An In atom (bonded to 5 O; 2.54 Å from the defect) at interstitial H (charge -1; as a hydroxyl; nearest metals Ga at 2.4 Å, In at 2.5 Å, In at 2.7 Å, In at 2.7 Å and In at 2.8 Å) in amorphous indium gallium oxide with an atomic In:Ga ratio of 2:1 was studied in LAK on r2SCAN geometries (remark: such values missed their lab check, which had only other elements; a learned potential made the glass; metals trap two of the electrons, and in HSE06 such forms are almost never as stable as charge +1), where its ¹¹⁵In quadrupolar coupling constant C_Q equals -145 MHz. Within HSE06 on r2SCAN geometries, an In atom (bonded to 5 O; 2.78 Å from the defect) at interstitial H (charge -1; as a hydroxyl; nearest metals Zn at 2.2 Å, Zn at 2.5 Å, Zn at 2.6 Å, In at 2.8 Å and In at 2.9 Å) in amorphous indium zinc oxide with an atomic In:Zn ratio of 1:2 (remark: such values missed their lab check, which had only other elements; a learned potential made the glass; it may ionize in a larger cell; metals trap two of the electrons, and in HSE06 such forms are almost never as stable as charge +1) is found to have a ¹¹⁵In quadrupolar coupling constant C_Q of 258 MHz. Within DFT (r2SCAN), an In atom (bonded to 5 O at 2.11 to 2.19 Å) in amorphous In-Ga-Zn oxide (In:Ga:Zn = 2:3:1) (defect-free, quenched sample 6) (remark: such values missed their lab check, which had only other elements; a learned potential made the glass) is found to have a ¹¹⁵In quadrupolar coupling constant C_Q of 317 MHz and an asymmetry parameter of the nuclear quadrupole interaction of 0.25. An In atom (bonded to 6 O at 2.09 to 2.33 Å) in amorphous indium zinc oxide with an atomic In:Zn ratio of 5:1 (no defects, quench #6) was studied in DFT (r2SCAN) (remark: such values missed their lab check, which had only other elements; a learned potential made the glass; the sign means little, as η is near 1), where its ¹¹⁵In quadrupolar coupling constant C_Q equals 180 MHz and its asymmetry parameter of the nuclear quadrupole interaction equals 0.95. An In atom (bonded to 5 O; 3.73 Å from the defect) at an O vacancy (charge +2; the missing O was bonded to 2 In, 1 Ga and 1 Zn; nearest metals In at 2.3 Å, In at 2.3 Å, Ga at 2.3 Å, Zn at 2.4 Å and Ga at 3.6 Å) in amorphous 3:2:1 indium-gallium-zinc oxide was studied in HSE06 on r2SCAN geometries (remark: such values missed their lab check, which had only other elements; a learned potential made the glass; includes a lasting rearrangement of the glass), where its ¹¹⁵In quadrupolar coupling constant C_Q equals -276 MHz. An In atom (bonded to 6 O; 3.90 Å from the defect) at interstitial H (charge +1; as a hydroxyl; nearest metals In at 2.7 Å, In at 2.7 Å, In at 2.8 Å, Ga at 3.1 Å and In at 3.5 Å) in amorphous indium gallium oxide with an atomic In:Ga ratio of 3:1 was studied in HSE06 on r2SCAN geometries (remark: such values missed their lab check, which had only other elements; a learned potential made the glass), where its ¹¹⁵In quadrupolar coupling constant C_Q equals -223 MHz. Within HSE06 on r2SCAN geometries, an In atom (bonded to 4 O; to 5 O without the defect; 3.29 Å from the defect) at interstitial H (charge -1; as a hydroxyl; nearest metals In at 2.4 Å, In at 2.5 Å, In at 2.7 Å, In at 2.9 Å and Ga at 3.2 Å) in amorphous 10:1:1 indium-gallium-zinc oxide (remark: such values missed their lab check, which had only other elements; a learned potential made the glass; it may ionize in a larger cell; metals trap two of the electrons, and in HSE06 such forms are almost never as stable as charge +1; includes a lasting rearrangement of the glass) is found to have a ¹¹⁵In quadrupolar coupling constant C_Q of -249 MHz. Within LAK on r2SCAN geometries, an In atom (with a share of the trapped electrons; neighbours O at 2.12, 2.14, 2.20 and 2.27 Å; nearest metal In at 2.78 Å; 6.19 Å from the defect) at interstitial H (charge -1; as a hydroxyl; nearest metals Ga at 2.3 Å, Ga at 2.5 Å, Ga at 2.5 Å, Ga at 2.6 Å and In at 3.0 Å) in amorphous indium gallium oxide with an atomic In:Ga ratio of 1:2 (remark: such values missed their lab check, which had only other elements; a learned potential made the glass; metals trap two of the electrons, and in HSE06 such forms are almost never as stable as charge +1; includes a lasting rearrangement of the glass) is found to have a ¹¹⁵In quadrupolar coupling constant C_Q of -273 MHz and an asymmetry parameter of the nuclear quadrupole interaction of 0.59. Within LAK on r2SCAN geometries, an In atom (bonded to 6 O; 3.05 Å from the defect) at interstitial H (charge -1; as H on metal; nearest metals In at 2.0 Å, In at 2.1 Å, In at 2.8 Å, In at 3.0 Å and Zn at 3.0 Å) in amorphous indium zinc oxide with an atomic In:Zn ratio of 2:1 (remark: such values missed their lab check, which had only other elements; a learned potential made the glass; usually not the lowest form at this charge; includes a lasting rearrangement of the glass) is found to have a ¹¹⁵In quadrupolar coupling constant C_Q of 99 MHz. An In atom (bonded to 5 O at 2.02 to 2.26 Å) in amorphous 3:1:1 indium-gallium-zinc oxide (no defects, quench #5) was studied in HSE06 on r2SCAN geometries (remark: such values missed their lab check, which had only other elements; a learned potential made the glass), where its ¹¹⁵In quadrupolar coupling constant C_Q equals -255 MHz. An In atom (bonded to 6 O at 2.11 to 2.32 Å) in amorphous In2O3 (no defects, quench #7) was studied in HSE06 on r2SCAN geometries (remark: such values missed their lab check, which had only other elements; a learned potential made the glass; the sign means little, as η is near 1), where its ¹¹⁵In quadrupolar coupling constant C_Q equals -207 MHz. An In atom (bonded to 4 O; to 5 O without the defect; 2.44 Å from the defect) at an O vacancy (charge 0; the missing O was bonded to 3 In and 1 Ga; nearest metals In at 1.6 Å, In at 2.0 Å, Ga at 2.4 Å, In at 2.4 Å and In at 3.7 Å) in amorphous indium gallium oxide with an atomic In:Ga ratio of 1:1 was studied in LAK on r2SCAN geometries (remark: such values missed their lab check, which had only other elements; a learned potential made the glass), where its ¹¹⁵In quadrupolar coupling constant C_Q equals 180 MHz. An In atom (bonded to 6 O; 3.65 Å from the defect) at an O vacancy (charge 0; the missing O was bonded to 2 In and 2 Zn; nearest metals Zn at 1.7 Å, In at 1.8 Å, In at 2.1 Å, Zn at 2.3 Å and Zn at 3.0 Å) in amorphous indium zinc oxide with an atomic In:Zn ratio of 1:1 was studied in HSE06 on r2SCAN geometries (remark: such values missed their lab check, which had only other elements; a learned potential made the glass), where its ¹¹⁵In quadrupolar coupling constant C_Q equals 171 MHz. An In atom (bonded to 5 O; 2.31 Å from the defect) at an O vacancy (charge +2; the missing O was bonded to 2 In and 1 Ga; nearest metals In at 2.3 Å, Ga at 2.7 Å, In at 2.8 Å, Ga at 3.1 Å and Ga at 3.3 Å) in amorphous In-Ga-Zn oxide (In:Ga:Zn = 1:4:1) was studied in DFT (r2SCAN) (remark: such values missed their lab check, which had only other elements; a learned potential made the glass), where its ¹¹⁵In quadrupolar coupling constant C_Q equals -247 MHz and its asymmetry parameter of the nuclear quadrupole interaction equals 0.35. An In atom (neighbours O at 2.07, 2.09, 2.11, 2.14 and 2.15 Å; nearest metal In at 2.96 Å; 2.2 Å from the defect) at an O vacancy (charge +2; the missing O was bonded to 4 In; nearest metals In at 2.2 Å, In at 2.5 Å, In at 2.5 Å, In at 2.6 Å and In at 3.1 Å) in amorphous 4:1:1 indium-gallium-zinc oxide was studied in HSE06 on r2SCAN geometries (remark: such values missed their lab check, which had only other elements; a learned potential made the glass), where its ¹¹⁵In quadrupolar coupling constant C_Q equals 186 MHz and its asymmetry parameter of the nuclear quadrupole interaction equals 0.80.